Simulation summary

Compound & Symmetry & Case & Theory & Remark & Formation energy [eV] \\
\hline
La3Ni8Sn & Cm, #8 & neutral Sn antisite on the Ni site (Sn_Ni) (site 3 of 4), 36-atom cell, chemical potentials of the pure elements & PET-OMat-S (machine-learned potential) & - & 0.3 \\
Zr6AuBi2 & P31m, #157 & neutral H interstitial defect (H_i), 27-atom cell, chemical potentials of the pure elements & r²SCAN & - & -0.6 \\
Cd4HgS3Te2 & Cm, #8 & neutral S vacancy defect (Vac_S) (site 1 of 3), 30-atom cell, chemical potentials of the pure elements & mBEEF & doubtful: it includes the strain energy of another functional's geometry & 2.8 \\
Lu4Ru7Ge6 & Im-3m, #229 & neutral Ru antisite on the Lu site (Ru_Lu), 34-atom cell, chemical potentials of the pure elements & HSE06 & doubtful: it includes the strain energy of another functional's geometry & 3.3 \\
AgCuBiO4 & Imma & neutral Bi interstitial, 28-atom cell, from the pure elements & GAM & doubtful: it includes the strain energy of another functional's geometry & 0.5 \\
CrNi9Cu2 & P4/mmm & neutral Cr-on-Ni antisite (site 3 of 4), 48-atom cell, from the pure elements & r²SCAN & - & 0.4 \\
CaMgGe & P31m & neutral Mg vacancy, 27-atom cell, from the pure elements & HSE06 & doubtful: it includes the strain energy of another functional's geometry & 1.9 \\
InAl7As8 & Pmm2, #25 & neutral As vacancy defect (Vac_As) (site 5 of 6), 32-atom cell, chemical potentials of the pure elements & MACE-MPA-0 (machine-learned potential) & - & 3.6 \\
La3Cu4Zn7 & C2/m, #12 & neutral Cu vacancy defect (Vac_Cu) (9-fold site), 28-atom cell, chemical potentials of the pure elements & WC & doubtful: it includes the strain energy of another functional's geometry & 0.9 \\
Co4NiCu3 & R-3m, #166 & neutral Co vacancy defect (Vac_Co) (next to 6 Co, 4 Cu and 2 Ni), 32-atom cell, chemical potentials of the pure elements & r²SCAN & - & 1.7 \\
In5AlAs6 & Pm, #6 & neutral In vacancy defect (Vac_In) (site 4 of 5), 24-atom cell, chemical potentials of the pure elements & PBEsol+D3(BJ) & doubtful: it includes the strain energy of another functional's geometry & 3.5 \\
BeGaAlSe4 & I-4, #82 & neutral Be vacancy defect (Vac_Be), 56-atom cell, chemical potentials of the pure elements & MS0 & doubtful: it includes the strain energy of another functional's geometry & 3.2 \\
YPd5Si & P4/mmm, #123 & neutral Pd vacancy defect (Vac_Pd) (11-fold site), 28-atom cell, chemical potentials of the pure elements & LDA & doubtful: it includes the strain energy of another functional's geometry & 2.2 \\
UFe4Al8 & C2/m, #12 & neutral Al vacancy defect (Vac_Al) (12-fold site), 26-atom cell, chemical potentials of the pure elements & MACE-MPA-0 (machine-learned potential) & - & 2.2 \\
KMnCO3F & P-6c2, #188 & neutral O vacancy defect (Vac_O), 42-atom cell, chemical potentials of the pure elements & HSE06 & not the ground state; doubtful: it includes the strain energy of another functional's geometry & 4.5 \\
ScAuSi & P-6m2, #187 & neutral O interstitial defect (O_i), 24-atom cell, chemical potentials of the pure elements & SevenNet-l3i5 (machine-learned potential) & doubtful: the cell, or its vacuum, may be too small for this result & -2.8 \\